First-principles data

- monoclinic LiCa2Mg12Ni4AlO20 [Cm]: r²SCAN+U+rVV10 (remark: or more) electron mass in the heaviest direction 50 mₑ, hole mass in the heaviest direction 50 mₑ